InGaZnO4 in a low-density amorphous state at 5.53 g/cm³, Ga atom (bonded to 4 O; 3.48 Å from the defect) at interstitial H (charge -1; as a hydroxyl; nearest metals Zn at 2.3 Å, In at 2.5 Å, In at 2.6 Å, In at 3.0 Å and Ga at 3.5 Å) by LAK on r2SCAN geometries (remark: such values missed their lab check; a learned potential made the glass; metals trap two of the electrons, and in HSE06 such forms are almost never as stable as charge +1; includes a lasting rearrangement of the glass) => NQCC C_Q for Ga-71 -23.2 MHz